Simulation summary

crystal & space group & system & method & remark & result \\
\hline
Al(C2H5)3 adsorbed on Al/Sc-terminated Al3Sc(111) precovered with 2.5 (Cp) per nm² & - & 2.03 nm² cell & rev-vdW-DF2 & this method missed its lab check on clean surfaces; the surface itself rearranges & Ead (negative = bound) -1.01 eV \\
AlF3 in amorphous form & - & ligand transfer F* + TiCl4 → Cl* + TiFCl3, which hands Cl to a top Al atom (originally bonded to 5 F), A = 1.39 nm² per surface cell & RPBE//r2SCAN+rVV10 & not checked against measurements; one site of one small amorphous model & E_ads before reaction (negative = bound) 0.09 eV; ΔE_rxn (separated reactants → separated products) 0.08 eV; ΔE_rxn (separated reactants → adsorbed products, before desorption) 0.48 eV; desorption energy of the volatile product -0.41 eV \\
amorphous Ga-Zn oxide (Ga:Zn = 5:1) & - & O atom (bonded to 2 Ga and 1 Zn; 2.76 Å from the defect) at an O vacancy (charge +2; the missing O was bonded to 3 Ga and 1 Zn; nearest metals Zn at 2.3 Å, Ga at 2.4 Å, Ga at 2.5 Å, Ga at 2.6 Å and Ga at 3.2 Å) & r2SCAN meta-GGA & such values missed their lab check; a learned potential made the glass; includes a lasting rearrangement of the glass & C_Q(¹⁷O) 5.86 MHz; quadrupole asymmetry parameter η 0.16 \\
boundary diffusion of B along the Σ5 (001) TGB in face-centered cubic Ir & - & - & r2SCAN meta-GGA & this method missed its lab check & segregation energy relative to the most stable site in bulk Ir (negative = favourable) -1.37 eV \\
Rh(C5H5) fragments adsorbed on Rh(100) & - & lateral cell area: 1.82 nm² & optB88-vdW//rev-vdW-DF2 & not checked against measurements & adsorbate formation energy averaged over the layer, 5.5 nm⁻², with chemical potentials set by Rh(s), CH4(g) and H2(g) 5.45 eV \\
reaction Cu(cyclo[CCH2CH2CHCHCH2CH2CH])* → Cu* + cyclo[CCH2CH2CHCHCH2CH2CH]* on Al/Cu-terminated θ-CuAl2(101) & - & - & RPBE//rev-vdW-DF2 & the saddle has no imaginary mode on a rigid slab; the saddle is mainly another motion than the bond's breaking & activation barrier relative to the adsorbed reactant 0.26 eV \\
hexagonal La2O3 & P-3m1 & substitutional N impurity at the O site next to a substitutional N impurity at the O site, defect charge +2, pair on a 6-fold O site and a 4-fold O site, point group Cs & r2SCAN meta-GGA & - & bond length r(N–N) in the defect center 1.259 Å; total spin moment m_spin 2 μB \\
Al(CH3)F2 adsorbed on Al/Ru-terminated RuAl(110) & - & - & optB88-vdW//rev-vdW-DF2 & the same calculation in rev-vdW-DF2 missed its lab check on binding energies & harmonic ΔG_ads at 200 °C, 10 Pa -0.33 eV; harmonic ΔG_ads at 300 °C, 10 Pa -0.06 eV; harmonic ΔG_ads at 400 °C, 10 Pa 0.21 eV \\